DFT results

According to OFR2, trigonal CsRbSF6 in P3m1, #156 has a mean electron effective mass of 1.22 electron masses.
According to r²SCAN, tetragonal K2HgGeSe4 in I-42m, #121 has a mean electron effective mass of 0.45 electron masses.
At the optB88-vdW level, monoclinic RbCdSbBr2Cl4 in C2, #5 (remark: doubtful) shows a mean electron effective mass of 1.27 electron masses.
At the PBEsol level, rhombohedral K2CdSnBr6 in R3, #146 shows a mean electron effective mass of 0.39 electron masses.
According to PBEsol, trigonal NaAlS2 in P-3m1, #164 has a mean electron effective mass of 0.46 electron masses.
At the PBEsol level, trigonal CdZn5S5Se in P3m1, #156 shows a mean electron effective mass of 0.15 electron masses.
At the r2SCAN+rVV10 level, triclinic Mn2As5P3 in P1, #1 shows a mean electron effective mass of 0.95 electron masses.
According to r²SCAN, rhombohedral BaMg2As2O8 in R-3, #148 has a mean electron effective mass of 0.45 electron masses.
At the r2SCAN+rVV10 level, Th3S3H3IBr2 in Cm (remark: doubtful) shows a mean electron effective mass of 1.38 electron masses.
According to LDA, rhombohedral Mg5ZnTe3Se3 in R3, #146 has a mean electron effective mass of 0.16 electron masses.
According to HSE06, monoclinic ZnSnAsSb in Cc, #9 has a mean electron effective mass of 0.03 electron masses.
According to MS-B86bl, tetragonal NaCu2AsTe4 in I-42m, #121 (remark: doubtful: the gap is so narrow that the bands may be inverted) has a mean electron effective mass of 0.06 electron masses.
At the TASK level, tetragonal NaIn3As2Te2 in P-4m2, #115 shows a mean electron effective mass of 0.14 electron masses.
According to AM05, orthorhombic Al3BP3Sb in Amm2, #38 has a mean electron effective mass of 0.34 electron masses.
According to r²SCAN, monoclinic Ba5MgS6 in C2/m, #12 (remark: doubtful) has a mean electron effective mass of 0.48 electron masses.
At the mBJ level, tetragonal CsNaPdH2 in I4mm, #107 shows a mean electron effective mass of 0.47 electron masses.
At the SCAN+rVV10 level, monoclinic Mg2Cd3SeS4 in Cm, #8 shows a mean electron effective mass of 0.20 electron masses.
At the r2SCAN+D3(BJ) level, rhombohedral MgSnAsSb in R3m, #160 shows a mean electron effective mass of 0.06 electron masses.
At the MS1 level, tetragonal Al2S2Te in I41md, #109 shows a mean electron effective mass of 0.55 electron masses.
At the r²SCAN level, monoclinic MgBe2Se3 in Cc, #9 shows a mean electron effective mass of 0.37 electron masses.
According to LDA, triclinic NaGaP2Se3S3 in P1, #1 has a mean electron effective mass of 0.34 electron masses.
According to PBEsol, rhombohedral BeZn4S2Se3 in R3m, #160 has a mean electron effective mass of 0.15 electron masses.
At the HSE06+D3(BJ) level, monoclinic BiSbAlS4Cl in Cm, #8 shows a mean electron effective mass of 0.32 electron masses.
According to rVV10, SiGeS2Se2 in Imma has a mean electron effective mass of 0.25 electron masses.
According to LMBJ, BeCdSn2P4 in I-4 (remark: doubtful) has a mean electron effective mass of 0.19 electron masses.
According to PBEsol, LiScTe2 in P-3m1 has a mean electron effective mass of 0.47 electron masses.
According to r²SCAN, tetragonal CaCu2SiSe4 in I-42m, #121 has a mean electron effective mass of 0.18 electron masses.
According to r2SCAN+D3(BJ), orthorhombic RbNa2AgSO in Pmn21, #31 has a mean electron effective mass of 0.63 electron masses.
At the PBEsol level, cubic ScPdAs in F-43m, #216 shows a mean electron effective mass of 0.59 electron masses.
At the MS-PBEl level, tetragonal Sr4TeSe3 in P4/mmm, #123 shows a mean electron effective mass of 0.38 electron masses.
According to r²SCAN, monoclinic SnHgTeSe in Cm, #8 has a mean electron effective mass of 0.36 electron masses.
At the r²SCAN level, rhombohedral ZrTeH2 in R3m, #160 shows a mean electron effective mass of 0.32 electron masses.